Simulation summary

rhombohedral barium titanium oxide, W interstitial | DD-RSH-CAM (remark: the guest may have taken a host atom's site; this charge state isn't settled) | r_min(W–O), charge state q = +6: 1.81 Å | r_min(W–O), charge state q = +5: 1.82 Å | r_min(W–O), charge state q = +3: 1.85 Å | r_min(W–O), charge state q = +2: 1.85 Å
ordered Mg0.5Zn0.5O (Pmc2_1), substitutional W impurity at the Mg site, atomically ordered alloy | DD-RSH-CAM | r_min(W–O), charge state q = +1: 1.92 Å | tungsten displacement from the lattice site in the +1 charge state: 0.34 Å | r_min(W–O), charge state q = 0: 1.79 Å | tungsten displacement from the lattice site in the 0 charge state: 0.39 Å